DFT results

With r2SCAN+SOC, we obtain for p-type carriers in SnCaTeO6 [P312] (remark: The holes are so heavy that they may hop rather than move in bands, which the calculation assumes) a Seebeck coefficient at 600 K (doping 1e+18 per cm³) of 840 μV/K, a Seebeck coefficient at 600 K (doping 1e+19 per cm³) of 642 μV/K, a Seebeck coefficient at 600 K (doping 1e+20 per cm³) of 444 μV/K and a Seebeck coefficient at 600 K (doping 1e+21 per cm³) of 249 μV/K. With r2SCAN+SOC, we obtain for electrons in Cd7ZnTe8 [F-43m] a Seebeck coefficient at 600 K (doping 1e+18 per cm³) of -288 μV/K and a Seebeck coefficient at 600 K (doping 1e+19 per cm³) of -122 μV/K. Calculations on p-type carriers in Bi4RuI2 [I4/m] with r2SCAN+SOC (remark: The undoped crystal's own electrons and holes change the coefficient by 10 μV/K or more up to 10¹⁹ per cm³ at 600 K and up to 10²⁰ at 900 K, and the second set's often at heavier doping and lower temperature too. Those values, of which some even have their sign reversed, hang on the gap, and on giving electrons and holes the same relaxation time. r2SCAN usually makes a gap too narrow. HSE06 gives these bands a gap of 0.83 eV) yield a Seebeck coefficient at 600 K (doping 1e+18 per cm³) of -173 μV/K, a Seebeck coefficient at 600 K (doping 1e+19 per cm³) of 487 μV/K, a Seebeck coefficient at 600 K (doping 1e+20 per cm³) of 344 μV/K and a Seebeck coefficient at 600 K (doping 1e+21 per cm³) of 144 μV/K. With HSE06+SOC, we obtain for negative charge carriers (e⁻) in SiAsS3 [C2/m] a Seebeck coefficient at 600 K (doping 1e+18 per cm³) of -660 μV/K, a Seebeck coefficient at 600 K (doping 1e+19 per cm³) of -463 μV/K, a Seebeck coefficient at 600 K (doping 1e+20 per cm³) of -271 μV/K and a Seebeck coefficient at 600 K (doping 1e+21 per cm³) of -115 μV/K. Calculations on electrons in Ba2LaTaO6 [C2/m] with HSE06+SOC yield a Seebeck coefficient at 600 K (doping 1e+18 per cm³) of -667 μV/K, a Seebeck coefficient at 600 K (doping 1e+19 per cm³) of -469 μV/K, a Seebeck coefficient at 600 K (doping 1e+20 per cm³) of -275 μV/K and a Seebeck coefficient at 600 K (doping 1e+21 per cm³) of -119 μV/K. Calculations on negative charge carriers (e⁻) in WK2O4 [C2/m] with HSE06+SOC yield a Seebeck coefficient at 600 K (doping 1e+18 per cm³) of -520 μV/K, a Seebeck coefficient at 600 K (doping 1e+19 per cm³) of -324 μV/K, a Seebeck coefficient at 600 K (doping 1e+20 per cm³) of -146 μV/K and a Seebeck coefficient at 600 K (doping 1e+21 per cm³) of -43 μV/K. With HSE06+SOC, we obtain for negative charge carriers (e⁻) in InAuS [P2_1/c] a Seebeck coefficient at 600 K (doping 1e+18 per cm³) of -600 μV/K, a Seebeck coefficient at 600 K (doping 1e+19 per cm³) of -403 μV/K, a Seebeck coefficient at 600 K (doping 1e+20 per cm³) of -211 μV/K and a Seebeck coefficient at 600 K (doping 1e+21 per cm³) of -72 μV/K. Calculations on negative charge carriers (e⁻) in InMg2SbO6 [R3] with r2SCAN+SOC yield a Seebeck coefficient at 600 K (doping 1e+18 per cm³) of -442 μV/K, a Seebeck coefficient at 600 K (doping 1e+19 per cm³) of -249 μV/K and a Seebeck coefficient at 600 K (doping 1e+20 per cm³) of -91 μV/K.